First-principles data

Q: What does DFT (r2SCAN) give for ordered RbLiMg0.5Zn0.5Se2 in C222?
A: The average electron effective mass is 0.25 m0.